First-principles data

W2Ta3Ni (space group P4/mmm), +2.25% shear strain between [001] and [100] by EAM (force field) => elastic strain energy 2.703 meV per atom, σ<sub>shear</sub> 2.379 GPa
Zn3STe2 (space group C222), -2.25% biaxial strain in the (001) plane by MACE-MPA-0 (machine-learned potential) => elastic strain energy 5.512 meV per atom, mean in-plane stress σ<sub>∥</sub> (positive = tensile) -1.702 GPa
CoIn<sub>8</sub> (space group P-62m), under biaxial strain of +1.5% in the (0001) plane by PET-OMat-S (machine-learned potential) => elastic strain energy 1.218 meV per atom, mean in-plane stress σ<sub>∥</sub> (positive = tensile) 0.440 GPa
C6H6N2O4S (space group Cc), +0.75% shear strain between [001] and [010] by r²SCAN+D3(BJ) => elastic strain energy 0.010 meV per atom, σ<sub>shear</sub> 0.030 GPa
C<sub>5</sub>FeO<sub>5</sub> (space group C2/c), under biaxial strain of +2% in the (001) plane by PET-OMat-S+D3(BJ) (machine-learned potential) => elastic strain energy 0.557 meV per atom, mean in-plane stress σ<sub>∥</sub> (positive = tensile) 0.263 GPa
Ga4AlSb5 (space group Cm), +1.6% biaxial strain in the (11-20) plane, other dimensions held by DFT (PBEsol) => elastic strain energy 5.214 meV per atom, mean in-plane stress σ<sub>∥</sub> (positive = tensile) 1.855 GPa
V3Co (space group Pm-3n), +2% biaxial strain in the (110) plane, other dimensions held by PET-OMat-S (machine-learned potential) => elastic strain energy 13.91 meV per atom, mean in-plane stress σ<sub>∥</sub> (positive = tensile) 8.585 GPa
Lu3ScSb4 (space group Pm-3m), -3% uniaxial strain along [111] by rMS-RPBEl (remark: doubtful) => elastic strain energy 2.875 meV per atom
Hg<sub>3</sub>S<sub>6</sub>Te<sub>2</sub>Zn<sub>5</sub> (space group P3m1), ε_[0001] = -1%, uniaxial by MACE-MPA-0 (machine-learned potential) => elastic strain energy 0.614 meV per atom, uniaxial stress σ (positive in tension) -0.782 GPa
sulphur (S) (space group P3<sub>2</sub>21), ε_[0001] = +0.5%, uniaxial by PET-OMat-S+D3(BJ) (machine-learned potential) => elastic strain energy 0.218 meV per atom, uniaxial stress σ (positive in tension) 0.617 GPa
AlPd<sub>7</sub> (space group I4/mmm), under biaxial strain of -1.6% in the (001) plane by GFN1-xTB (tight binding) => elastic strain energy 1.910 meV per atom, mean in-plane stress σ<sub>∥</sub> (positive = tensile) -1.946 GPa
Ag<sub>2</sub>CdSnTe<sub>4</sub> (space group I-42m), ε_[001] = -2%, uniaxial by DFT (PBEsol) => elastic strain energy 0.940 meV per atom, uniaxial stress σ (positive in tension) -0.421 GPa
NbO<sub>4</sub>Zr (space group R-3m), ε_[0001] = -1%, uniaxial by PET-MAD-S 1.6 (machine-learned potential) => elastic strain energy 0.648 meV per atom, uniaxial stress σ (positive in tension) -2.061 GPa
Fe3PtPdNi7 (space group Pmmm), +3.6% shear strain between [010] and [001] by SevenNet-l3i5 (machine-learned potential) => elastic strain energy 4.862 meV per atom, σ<sub>shear</sub> 3.665 GPa
zirconium triselenide (ZrSe<sub>3</sub>) (space group P2<sub>1</sub>/m), [010], [100] shear strain component = +2.25% by r²SCAN+D3(BJ) => elastic strain energy 1.007 meV per atom, σ<sub>shear</sub> 0.602 GPa
tantalum phosphide (TaP) (space group I4<sub>1</sub>md), under biaxial strain of -1.5% in the (100) plane by DFT-LDA => elastic strain energy 7.789 meV per atom, mean in-plane stress σ<sub>∥</sub> (positive = tensile) -5.471 GPa
Cd6ZnS2Se5 (space group R3m), -2.4% biaxial strain in the (0001) plane by Stillinger-Weber (force field) => elastic strain energy 12.22 meV per atom, mean in-plane stress σ<sub>∥</sub> (positive = tensile) -3.210 GPa
Cu<sub>2</sub>Fe (space group Fmmm), under biaxial strain of +1.5% in the (001) plane by EAM (force field) (remark: not the ground state) => elastic strain energy 1.290 meV per atom, mean in-plane stress σ<sub>∥</sub> (positive = tensile) 1.031 GPa
Pt<sub>7</sub>Zr (space group Fm-3m), ε_[111] = -3%, uniaxial by MACE-MPA-0 (machine-learned potential) => elastic strain energy 11.15 meV per atom, uniaxial stress σ (positive in tension) -7.341 GPa
CdHg<sub>4</sub>SSe<sub>3</sub>Te (space group C222<sub>1</sub>), biaxially strained by +2% in the (010) plane, cell otherwise fixed by PET-MAD-S 1.6 (machine-learned potential) => elastic strain energy 6.907 meV per atom, mean in-plane stress σ<sub>∥</sub> (positive = tensile) 1.772 GPa
Mg2AsP7 (space group P1), -3% uniaxial strain along [001], other dimensions held by r2SCAN meta-GGA => elastic strain energy 8.323 meV per atom, uniaxial stress σ (positive in tension) -4.458 GPa
Ga<sub>5</sub>N<sub>4</sub>P (space group I-4m2), under biaxial strain of +1% in the (001) plane by GFN1-xTB (tight binding) => elastic strain energy 1.199 meV per atom, mean in-plane stress σ<sub>∥</sub> (positive = tensile) 1.362 GPa
Tl2Ni3Se4 (space group Fmmm), +3.6% shear strain between [010] and [100] by DFT (PBEsol) (remark: doubtful: it relaxed to a cell whose proportions differ from the given one's by over 8%) => elastic strain energy 1.383 meV per atom, σ<sub>shear</sub> 0.595 GPa
rhombohedral BiAlO3 (space group R3c), +2.4% uniaxial strain along [11-20] by PET-MAD-S 1.6 (machine-learned potential) => elastic strain energy 3.936 meV per atom, uniaxial stress σ (positive in tension) 4.886 GPa
Al<sub>5</sub>GaIn<sub>2</sub>S<sub>4</sub>Te<sub>4</sub> (space group Cm), biaxially strained by +3.6% in the (100) plane, cell otherwise fixed by r²SCAN+D3(BJ) => elastic strain energy 21.74 meV per atom, mean in-plane stress σ<sub>∥</sub> (positive = tensile) 3.307 GPa
Al<sub>2</sub>LaO<sub>6</sub>Sc (space group P4/mmm), [100], [001] shear strain component = +1.5% by SevenNet-0 (machine-learned potential) => elastic strain energy 0.729 meV per atom, σ<sub>shear</sub> 1.496 GPa
AlAs<sub>3</sub>Ga<sub>2</sub> (space group I-4m2), biaxially strained by +2.4% in the (001) plane, cell otherwise fixed by r2SCAN meta-GGA => elastic strain energy 12.87 meV per atom, mean in-plane stress σ<sub>∥</sub> (positive = tensile) 3.659 GPa
Ti3Nb3Ge4 (space group Amm2), -2% biaxial strain in the (001) plane by SevenNet-l3i5 (machine-learned potential) => elastic strain energy 9.760 meV per atom, mean in-plane stress σ<sub>∥</sub> (positive = tensile) -4.804 GPa
Ge<sub>2</sub>HfNi (space group Pmn2<sub>1</sub>), under biaxial strain of -1.5% in the (100) plane by PET-OMAD-S (machine-learned potential) => elastic strain energy 2.987 meV per atom, mean in-plane stress σ<sub>∥</sub> (positive = tensile) -2.196 GPa
Hg<sub>2</sub>P<sub>4</sub>Sr<sub>3</sub> (space group C2/m), biaxially strained by +3% in the (010) plane, cell otherwise fixed by DFT (PBEsol) => elastic strain energy 15.43 meV per atom, mean in-plane stress σ<sub>∥</sub> (positive = tensile) 3.283 GPa
AuCo<sub>4</sub>Cu<sub>5</sub>Hf<sub>6</sub> (space group Amm2), ε_[001] = -0.8%, uniaxial by CHGNet 0.3.0 (machine-learned potential) => elastic strain energy 0.217 meV per atom, uniaxial stress σ (positive in tension) -0.499 GPa
In<sub>7</sub>Pb<sub>5</sub> (space group Pmm2), under biaxial strain of +1.5% in the (001) plane by DFT (PBEsol) (remark: doubtful) => elastic strain energy 1.623 meV per atom